Computed values

Calculations on the aqueous cleavage of the Si-Cl bond of Si(SiH3)3-Cl (a cluster model of silicon after a halogen's etch) by HF2⁻ (3 further explicit waters, etchant at 1 mol/L, an alternative to the lowest path found, associative path) with ωB97M-V/SMD//B3LYP-D4 (remark: this method missed its lab check; rough, as a constrained structure stands in for a saddle) yield a free energy of activation ΔG_act (25 °C, max. rise from reactants or any prior minimum) of 68.8 kJ mol⁻¹.
Calculations on the aqueous cleavage of the Si-C bond of Si(NH2)3-CH2SiH3 (a cluster model of SiCN) by OH⁻ (3 further explicit waters, etchant at 1 mol/L, associative path) with PBE0-D3(BJ)/SMD//B3LYP-D4 (remark: this method missed its lab check) yield a free energy of activation ΔG_act (25 °C, max. rise from reactants or any prior minimum) of 103.9 kJ mol⁻¹ and a log10 of the pseudo-first-order Eyring rate constant per bond in s⁻¹ at 25 °C and 1 mol/L etchant of -5.4.
Calculations on the reaction of H2O2 with Ga(OH)2(H2O)–OGa(OH)2(H2O) (model compound for Ga2O3) in water that cleaves the Ga–O linkage but not the reagent's O–O bond (3 additional explicit H₂O, etchant at 1 mol L⁻¹, path starting with binding of the new group at the metal center) with ωB97M-V/SMD//B3LYP-D4 (remark: this method missed its lab check; the metal has fewer neighbors than in many solids, so may react far more easily than its film; the metal may hold too few waters; ωB97M-V's barriers on metals are below measured ones; forms with a further bridge, which can be much lower, were left out) yield a free energy of activation ΔG_act (25 °C, max. rise from reactants or any prior minimum) of 34.3 kJ mol⁻¹ and a log10 of the pseudo-first-order Eyring rate constant per bond in s⁻¹ at 25 °C and 1 mol/L etchant of 6.8.
Calculations on the aqueous cleavage of the Si-O bond of SiF-O at a corner of the cage Si4O6, whose other corners bear H (a cluster model of SiO2) by H3PO4 (1 M etchant, 3 more waters treated explicitly, associative channel) with r2SCAN-D4/SMD//B3LYP-D4 (remark: this method missed its lab check) yield a free energy of activation ΔG_act (25 °C, max. rise from reactants or any prior minimum) of 32.5 kJ mol⁻¹ and a log10 of the pseudo-first-order Eyring rate constant per bond in s⁻¹ at 25 °C and 1 mol/L etchant of 7.1.